Within PBEsol, a (001) slab of TaFeP (#62) (6.9 Å thick) (remark: doubtful) is found to have a specific surface energy of 3.3 J/m^2.

A (100) slab of orthorhombic nickel germanide (#62) (5.3 Å thick) was studied in PW91 (remark: doubtful: it includes the strain energy of another functional's geometry), where its specific surface energy equals 1.5 J/m^2.

Within PBEsol, a (110) slab of NaCl-type tin monoselenide (6.3 Å thick) is found to have a specific surface energy of 0.5 J/m^2.

A (11-20) slab of LaYO3 (lanthanum yttrium oxide) (#164) (7.5 Å thick) was studied in r2SCAN, where its specific surface energy equals 1.2 J/m^2.

Within revPBE+D3(BJ), the (100) surface of LaSH (P4/nmm) (12.2 Å film) (remark: doubtful: it includes the strain energy of another functional's geometry) is found to have a specific surface energy of 1.4 J/m^2.

A (11-20) slab of NiAs-type chromium antimonide (#194) (6.0 Å thick) was studied in PBE, where its specific surface energy equals 1.1 J/m^2.

As measured, Cu (Fm-3m) has a mean surface energy of 1.67 J/m². The (0001) surface of 4H-Cu (P63/mmc) (14.5 Å film) was studied in PBE (remark: doubtful: it includes the strain energy of another functional's geometry), where its specific surface energy equals 1.3 J/m^2.

Experimentally, ZrO2 (amorphous) has a mean surface energy of 0.7 J/m² (surface enthalpy, derived from experimental data). A (001) slab of rutile-type zirconium dioxide (8.1 Å thick) was studied in LDA (remark: doubtful: it includes the strain energy of another functional's geometry), where its specific surface energy equals 2.2 J/m^2.

A (110) slab of MgZnO2 (#123) (8.5 Å thick) was studied in SevenNet-0 (machine-learned potential), where its specific surface energy equals 0.7 J/m^2.

Within r2SCAN, the (100) surface of GeSiO4 (Cmmm) (9.1 Å film) is found to have a specific surface energy of 1.5 J/m^2.

A (100) slab of Si2CGe (#31) (3.4 Å thick) was studied in PET-OMat-S (machine-learned potential), where its specific surface energy equals 0.8 J/m^2.

Within LDA, a (100) slab of InGaAl2N4 (#82) (11.5 Å thick) (remark: doubtful: it includes the strain energy of another functional's geometry) is found to have a specific surface energy of 2.8 J/m^2.

Within PET-OMat-S (machine-learned potential), a (10-10) slab of Al2Cu (#164) (7.4 Å thick) is found to have a specific surface energy of 1.0 J/m^2.

A (010) slab of AgTlTe (#62) (7.4 Å thick) was studied in PBE, where its specific surface energy equals 0.2 J/m^2.

Within PBEsol, a (11-20) slab of TiTaCN (#160) (9.2 Å thick) is found to have a specific surface energy of 3.2 J/m^2.

A (100) slab of GeSi2C2Sn (#44) (6.2 Å thick) was studied in PBEsol, where its specific surface energy equals 1.7 J/m^2.

Within PBE, the (100) surface of Ba2PdO3 (Immm) (9.7 Å film) is found to have a specific surface energy of 1.0 J/m^2.

Within r2SCAN, a (11-20) slab of InAlSb2 (#160) (9.0 Å thick) (remark: doubtful: it includes the strain energy of another functional's geometry) is found to have a specific surface energy of 0.5 J/m^2.

Within PBE, a (11-20) slab of GaAlN2 (#156) (7.9 Å thick) (remark: doubtful: it includes the strain energy of another functional's geometry) is found to have a specific surface energy of 2.0 J/m^2.

A (001) slab of BaFe2Se3 (#62) (4.5 Å thick) was studied in PBEsol (remark: not the ground state), where its specific surface energy equals 0.6 J/m^2.

Within PBE, a (11-20) slab of B2AsSb (#160) (3.6 Å thick) is found to have a specific surface energy of 0.8 J/m^2.

In the lab, GaAs (F-43m) shows a surface energy of 0.87 J/m² ((110) face, fracture energy, fracture experiments). Within PET-OMAD-S (machine-learned potential), a (10-10) slab of WZ gallium(III) arsenide (13.8 Å thick) is found to have a specific surface energy of 0.6 J/m^2.

A (11-20) slab of AlTaCSi (#160) (7.6 Å thick) was studied in AM05 (remark: doubtful: it includes the strain energy of another functional's geometry), where its specific surface energy equals 2.2 J/m^2.

A (11-20) slab of InGa2SbAs2 (#156) (6.4 Å thick) was studied in r2SCAN (remark: doubtful: it includes the strain energy of another functional's geometry), where its specific surface energy equals 0.6 J/m^2.

A (100) slab of LaCu2Ge2 (#139) (8.5 Å thick) was studied in SevenNet-l3i5 (machine-learned potential), where its specific surface energy equals 1.1 J/m^2.

As measured, Ag (Fm-3m) has a mean surface energy of 1.14 J/m². A (0001) slab of 4H-elemental silver (11.8 Å thick) was studied in PW91 (remark: doubtful: it includes the strain energy of another functional's geometry), where its specific surface energy equals 0.7 J/m^2.

Within PBEsol, a (001) slab of CdBiS2Cl (#62) (6.3 Å thick) is found to have a specific surface energy of 0.5 J/m^2.

A (010) slab of CrAlB3 (#8) (4.4 Å thick) was studied in PBEsol (remark: doubtful), where its specific surface energy equals 2.7 J/m^2.

A (001) slab of rock-salt scandium mononitride (15.8 Å thick) was studied in MACE-MPA-0 (machine-learned potential), where its specific surface energy equals 1.4 J/m^2.

A (010) slab of ZrNb3 (#65) (4.8 Å thick) was studied in MACE-MPA-0 (machine-learned potential), where its specific surface energy equals 1.7 J/m^2.

A (001) slab of tetragonal tungsten disilicide (#139) (3.9 Å thick) was studied in PBEsol (remark: doubtful: it includes the strain energy of another functional's geometry), where its specific surface energy equals 2.7 J/m^2.

Within r2SCAN, a (010) slab of Ca2CuO3 (dicalcium cuprate) (#71) (3.8 Å thick) (remark: doubtful: it includes the strain energy of another functional's geometry) is found to have a specific surface energy of 1.3 J/m^2.